1. orthorhombic Fr2LiAlAs2 (francium lithium aluminum arsenide) (Ibam, #72): r2SCAN+rVV10 effective hole mass for density of states calculations 5.5 m0, VB effective density of states at 300 K 3.2e+20 cm⁻³, energy spacing of the two uppermost valence bands 0.26 eV